compound	symmetry	case	method	long-time d-shell moment in the paramagnet (maximum over sites) [μB]	largest instantaneous d-shell moment m_inst [μB]
Fe13Ge3 (iron germanide)	Pm-3m, cubic	molybdenum substitutional on germanium, 1 out of 6	PBEsol+DMFT	2.388	2.648